First-principles data

Crystal & Space group & System & Method & Remark & Result \\
\hline
rhombohedral PbBa$_2$B$_6$O$_{12}$ & R$\bar{3}$ & Sr dopant on a Ba site, site fraction 1/4 & GW (G0W0 from PBEsol) & - & theoretical largest gap near E$_F$ 5.906 eV; theoretical gap between the highest occupied and lowest unoccupied levels 5.906 eV \\
Zn5Cd3S2Se4Te2 & Cm & - & r2SCAN & - & orientationally averaged effective hole mass (harmonic average) 0.262 m_e; formation energy referenced to the Amm2 phases of Cd$_4$SSe$_2$Te and Zn$_4$SSe$_2$Te 19.67 meV per atom \\
orthorhombic ZnCaBaTe$_3$ & Cmcm & neutral Zn-site vacancy, 36 atoms per supercell & GAM & doubtful: the moment doesn't fit the electron count, so bands are partly filled on this k-mesh & total magnetic moment per cell 1.068 μ_B; maximum local spin moment 0.194 μ_B \\
cubic PdMoTiZr & F$\bar{4}$3m & - & PBEsol & - & minimum optical phonon frequency ω$_{min}$ at the Γ point (imaginary modes negative) 174.6 cm⁻¹ \\
Sc3Cu3Se4S2 & Cm & - & PBEsol & doubtful & average ε$_∞$ 12.34; directionally averaged long-wavelength refractive index 3.513 \\
Ti4Co16Cu3Ni & P-43m & - & r2SCAN & doubtful & magnetization M 1.0 Bohr magnetons per atom \\
tetragonal PtIrLaSi$_2$ & P4/nmm & - & PET-OMAD-S (machine-learned potential) & without LO-TO splitting & highest-frequency Γ mode without LO–TO splitting 394 cm⁻¹ \\
Pd2ZnIn & Fm-3m & - & LDA & - & N(E) within ~0.2 eV of E$_F$ 0.358 states/eV per atom; mean Fermi speed 9.815 10⁵ m/s \\
tetragonal Pt$_6$VTa & P4/mmm & neutral Pt-on-Ta antisite, 32-atom host supercell, chemical potentials taken from the elemental phases & r2SCAN+rVV10 & - & defect formation energy 2.2 eV \\
As4Se3O4 & Amm2 & - & PBEsol & - & ΔH$_f$ -0.5 eV atom⁻¹ \\
hexagonal CuY$_3$SiS$_7$ & P6$_3$ & Sb dopant on a S site (site 2 of 3), site fraction 1/14 & DD-r2SCANH & - & theoretical largest gap near E$_F$ 1.232 eV; theoretical gap between the highest occupied and lowest unoccupied levels 0.931 eV; total magnetic moment per cell 1 μ_B; maximum local spin moment 0.237 μ_B \\
tetragonal ZnPt$_2$LaSi & P4/nmm & - & r2SCAN & - & N(E) within ~0.2 eV of E$_F$ 0.694 states/eV per atom \\
monoclinic FeAs$_4$ & C2/m & (010)-oriented surface, d$_{slab}$ = 11.2 Å & PBEsol & - & theoretical band gap 0.0 eV \\
RhPd2In6 & P-3m1 & (10-10) surface, 7.8 Å film & WC & doubtful: it includes the strain energy of another functional's geometry & E$_{surf}$ 1.1 J/m^2 \\
orthorhombic AuV$_5$ & Cmmm & (100)-oriented surface, d$_{slab}$ = 8.7 Å & mBEEF & - & N(E) within ~0.2 eV of E$_F$ 1.214 states/eV per atom \\
IrMoO5 & Amm2 & Ta substituting for Ir, 1 in 4 & r2SCAN & doubtful: the cell isn't fully relaxed & N(E) within ~0.4 eV of E$_F$ 0.324 states/eV per atom \\
orthorhombic ordered HgSe$_{0.5}$Te$_{0.5}$ & Pmn2$_1$ & (110)-oriented surface, d$_{slab}$ = 12.0 Å & LAK & - & E$_{vac}$ − E$_{VBM}$ 5.6 eV \\
tetragonal AgW$_4$ & I4/m & Mg dopant on an Ag site, site fraction 1/5 & PBEsol & - & N(E) within ~0.4 eV of E$_F$ 0.774 states/eV per atom \\
tetragonal Ni$_4$CoSc$_5$ & P4/mmm & (110)-oriented surface, d$_{slab}$ = 4.4 Å & PBEsol & - & N(E) within ~0.2 eV of E$_F$ 0.820 states/eV per atom; maximum local spin moment 0.000 μ_B \\
rhombohedral scandium monoxide & R$\bar{3}$m & (11$\bar{2}$0)-oriented surface, d$_{slab}$ = 4.9 Å & HSE06 & doubtful: it includes the strain energy of another functional's geometry & E$_{surf}$ 1.2 J/m^2 \\
orthorhombic AlIn$_2$P$_3$ & C222$_1$ & neutral Al-site vacancy, 24 atoms per supercell & r2SCAN+D4 & - & theoretical largest gap near E$_F$ 1.619 eV; theoretical gap between the highest occupied and lowest unoccupied levels 0.000 eV \\
tetragonal Al$_4$AuPt$_3$Y$_2$ & P$\bar{4}$m2 & neutral Au-on-Y antisite, 30-atom host supercell, chemical potentials taken from the elemental phases & r2SCAN & - & defect formation energy 3.4 eV \\
A15 IrV$_3$ & - & - & BLYP & - & N(E) within ~0.4 eV of E$_F$ 0.847 states/eV per atom \\
tetragonal ordered Mg$_{0.5}$Hg$_{0.5}$Se & I$\bar{4}$2d & (110)-oriented surface, d$_{slab}$ = 6.4 Å & r2SCAN & - & E$_{surf}$ 0.4 J/m^2 \\
Ca2TiO4 & Fddd & neutral Ti-on-Ca antisite, 28-atom cell & PBEsol & - & total magnetic moment per cell 1.926 μ_B; maximum local spin moment 1.002 μ_B \\
tetragonal Mo$_2$PbCaO$_8$ & I$\bar{4}$ & - & PET-OMat-S (machine-learned potential) & - & polycrystalline shear wave velocity 2.253 km s⁻¹; Θ$_D$ (elastic) 308.1 K \\
tetragonal Ru$_4$CuNi$_2$Pt & P4mm & - & PBEsol & - & atomic volume 13 Å³/atom \\
triclinic GaPd$_8$Te$_2$ & P$\bar{1}$ & (001)-oriented surface, d$_{slab}$ = 12.7 Å & r2SCAN & doubtful: the cells may differ in a second way, such as a distortion that only some of them made, so their differences needn't come from the stated change & work function Φ 4.7 eV \\
orthorhombic Zn$_2$HgSSe$_2$ & Imm2 & (010)-oriented surface, d$_{slab}$ = 6.1 Å & r2SCAN+D3(BJ)-ATM+SOC & doubtful: it includes the strain energy of another functional's geometry & E$_{surf}$ 0.5 J/m^2 \\
trigonal HfSc$_3$C$_2$S$_2$ & P3m1 & (11$\bar{2}$0)-oriented surface, d$_{slab}$ = 8.5 Å & HISS & - & N(E) within ~0.2 eV of E$_F$ 0.189 states/eV per atom \\
orthorhombic Ga$_3$InN$_2$As$_2$ & Cmm2 & - & r2SCAN+SOC & - & N(E) within ~0.4 eV of E$_F$ 0.107 states/eV per atom \\
L10 PtCo & P4/mmm & Sc dopant on a Pt site, site fraction 1/16 & PBEsol & - & lattice parameter a 2.662 angstrom; length of lattice vector c 3.672 angstrom; average bond length at the dopant site (12 nearest neighbors) 2.673 angstrom; relative change in volume per atom 0.480 % \\